Computed values

zinc aluminum selenide (space group No. 12) / r2SCAN / bulk modulus 63 GPa; vs experiment: ZnAl2Se4 (defect chalcopyrite, I-4): bulk modulus = 43.7 GPa (second-order Birch-Murnaghan fit, high-pressure X-ray diffraction)
Ti$_2$FeRu (space group No. 225) / r2SCAN / calculated band gap 0.00 eV
(10-10)-oriented SrNiIrO$_6$ surface (space group No. 149) / r²SCAN+U (remark: may be polar) / surface energy 0.92 J/m2
MgGaAl$_2$ZrN$_5$ (space group No. 160) / r2SCAN / formation energy -1.35 eV/atom
FeCN$_4$H$_7$S (space group No. 2) / r²SCAN+rVV10 / calculated band gap 1.32 eV
GaAl$_3$O$_6$ (space group No. 8) / r2SCAN / volume 9.6 Å³/atom
Ag$_2$InAlTe$_4$ (space group No. 82), light: sun, lifetime: 1, gap: HSE06, bands: semilocal / a photovoltaic cell's simulation (drift-diffusion, with HSE06's gap and AMSET on r²SCAN's bands) / cell efficiency in sunlight 17.8 % / open-circuit voltage in sunlight 0.72 V / short-circuit current per watt in sunlight 321 mA/W / fill factor in sunlight 77 %
Mn6WO12 (space group R-3), (11-20) surface / r2SCAN / ionization energy 5.20 eV
TiTa$_7$Fe$_4$Ir$_6$Sn$_8$ (space group No. 115) / r2SCAN / formation energy -0.42 eV/atom
Ni$_3$Fe$_3$O$_8$ (space group No. 166) / r2SCAN / bulk modulus 201 GPa
Li$_3$C$_2$I (space group No. 123) / a learned potential, on a structure that the potential relaxed and DFT didn't / volume by a learned potential, on a structure that it relaxed and DFT didn't 17.69 Å³ per atom / formation energy by a learned potential, on a structure that it relaxed and DFT didn't -0.463 eV per atom / energy above rivals by a learned potential, on a structure that it relaxed and DFT didn't 102 meV per atom
WRuIr$_2$ (space group No. 63) / r2SCAN / bulk modulus 371 GPa